BAs, Cu migration by the interstitial mechanism, zinc-blende, charge +1
functional: RPA+ on r2SCAN's orbitals
remark: this method missed its lab check
migration barrier (in all three dimensions): 1.12 eV

AlN (P63mc), Hf migration by the interstitial mechanism, wurtzite, charge +4
functional: HSE06 hybrid DFT
remark: In r2SCAN a form with the displaced host atom further from the guest, or the host further rearranged, lies up to 0.6 eV below the lowest compact form
migration barrier (within the (0 0 1) plane): 1.79 eV

θ-Al2O3, manganese diffusing interstitially, 2+ charge state, unpaired electrons: 5
functional: HSE06 hybrid DFT
migration barrier (along [0 1 0]): 0.75 eV

3C-SiC, vanadium diffusing interstitially, 2+ charge state, unpaired electrons: 3
functional: CCSD(T) embedded in RPA+
remark: If the spin changes on the way, to 1 unpaired electrons, the barrier in r2SCAN could be as low as 2.49 eV; If the spin changes on the way, to 1 unpaired electrons, the barrier in HSE06 could be as low as 2.58 eV; The program warned of embedding_open_shell_cut and embedding_orbital_count_uncertain; this method missed its lab check
migration barrier (in all three dimensions): 3.17 eV

polar orthorhombic HfO2, tungsten diffusing interstitially, 2+ charge state
functional: r2SCAN meta-GGA
migration barrier (along [1 0 0]): 2.72 eV
upper bound on the migration barrier (within the (0 1 0) plane): 3.25 eV
upper bound on the migration barrier (in all three dimensions): 3.98 eV

AlAs (F-43m), Ga migration by the vacancy mechanism, zinc-blende, on Al's site, paired with a vacancy of Al, charge -3
functional: HSE06 hybrid DFT
migration barrier (in all three dimensions): 1.91 eV
top of the highest hop in which the guest moves: 1.91 eV

HfSiO4, He migration by the interstitial mechanism, zircon-type, charge 0
functional: RPA+ on r2SCAN's orbitals
remark: this method missed its lab check
migration barrier (along [0 0 1]): 0.06 eV

ordered zinc blende In0.5Ga0.5As, lithium diffusing interstitially, 1+ charge state
functional: RPA+ on HSE06's orbitals
remark: The program warned of gap_may_close
migration barrier (within the (0 0 1) plane): 0.53 eV

ordered crystalline InGaZnO4, arsenic diffusing interstitially, 3+ charge state
functional: RPA+ on HSE06's orbitals
remark: this method missed its lab check
migration barrier (along [0 1 0]): 1.44 eV

β-Ga2O3, helium diffusing interstitially, neutral charge state
functional: HSE06 hybrid DFT
remark: this method missed its lab check
migration barrier (along [0 1 0]): 0.57 eV

orthorhombic YF3, aluminum diffusing interstitially, 1+ charge state
functional: r2SCAN meta-GGA
migration barrier (along [0 1 0]): 0.82 eV
upper bound on the migration barrier (in all three dimensions): 1.03 eV

zinc blende ZnS, molybdenum diffusing interstitially, neutral charge state
functional: r2SCAN meta-GGA
remark: At the highest saddle the closed shell isn't the lowest electronic state; If the spin changes on the way, to 4 unpaired electrons, the barrier in r2SCAN could be as low as 0.73 eV; If the spin changes on the way, to 4 unpaired electrons, the barrier in HSE06 could be as low as 0.77 eV; If the spin changes on the way, to 2 unpaired electrons, the barrier in r2SCAN in the smaller cell could be as low as 1.20 eV
migration barrier (in all three dimensions): 1.91 eV

anatase TiO2, aluminum diffusing interstitially, 3+ charge state
functional: RPA+ on r2SCAN's orbitals
remark: this method missed its lab check
migration barrier (in all three dimensions): 1.07 eV

ZrO2, Mo migration by the interstitial mechanism, monoclinic, charge +2, unpaired electrons: 2
functional: RPA+ on HSE06's orbitals
remark: In HSE06 the form with 0 unpaired electrons is 0.13 eV lower, and its own barrier is 3.35 eV; this method missed its lab check
migration barrier (along [1 0 1]): 2.74 eV

ordered ferroelectric Hf0.5Zr0.5O2, iron diffusing interstitially, 3+ charge state, unpaired electrons: 1
functional: r2SCAN meta-GGA
remark: If the spin changes on the way, to 3 unpaired electrons, the barrier in r2SCAN in the smaller cell could be as low as 2.37 eV; If the spin changes on the way, to 5 unpaired electrons, the barrier in r2SCAN could be as low as 2.23 eV; If the spin changes on the way, to 5 unpaired electrons, the barrier in HSE06 could be as low as 2.06 eV
migration barrier (along [1 0 0]): 3.12 eV
upper bound on the migration barrier (within the (0 1 0) plane): 3.44 eV

zinc blende ZnTe, aluminum–vacancy pair moving on the zinc sublattice, 1- charge state
functional: RPA+ on HSE06's orbitals
remark: this method missed its lab check
migration barrier (in all three dimensions): 1.51 eV